DFT results

When the point defect Co_Hf in ordered Hf₀.₅Zr₀.₅O₂ in Pc (polar orthorhombic phase, Hf and Zr in alternate (001) planes, charge -3, spin 1, about C1 symmetry, nucleus: Zr with 7 O at 1.97 to 2.29 Å, 3.15 Å from the atom with the most spin) is calculated with PBEsol on HSE06 geometries (remark: hardly checked against measurements for such a metal; the isotropic part is numerically unsure by about 3 MHz; the isotropic part lacks core polarization), the isotropic ⁹¹Zr hyperfine coupling a is -0.95 MHz.

When the Hᵢ–Nb_Zr center in monoclinic ZrO₂ (charge +1, spin 1/2, about C1 symmetry, nucleus: Zr with 7 O at 2.05 to 2.28 Å, 3.43 Å from the atom with the most spin) is calculated with r2SCAN on HSE06 geometries (remark: hardly checked against measurements for such a metal; the isotropic part is numerically unsure by about 3 MHz; the isotropic part lacks core polarization; in a test radical the isotropic part was over 25% off the all-electron value), the isotropic ⁹¹Zr hyperfine coupling a is -3.98 MHz.

We ran DD-PBE0 on HSE06 geometries on the La_Zr–La_Zr center in zircon (ZrSiO₄) (charge +2, spin 2, about C2 symmetry, nucleus: Zr with 8 O at 2.05 to 2.30 Å, 2.11 Å from the atom with the most spin, mean of 2 alike) (remark: the defect's images may have set the spin's place; the isotropic part is numerically unsure by about 3 MHz; the isotropic part lacks core polarization) and found that its isotropic ⁹¹Zr hyperfine coupling a is 3.26 MHz.

We ran PBEsol on HSE06 geometries on the Zr_Al–Ca_Al center in AlN (charge +1, spin 1/2, about C1 symmetry, nucleus: Zr with 4 N at 1.99 to 2.07 Å, part of the defect, 4.73 Å from the atom with the most spin) (remark: the isotropic part is numerically unsure by about 3 MHz; the isotropic part lacks core polarization) and found that its isotropic ⁹¹Zr hyperfine coupling a is -0.06 MHz.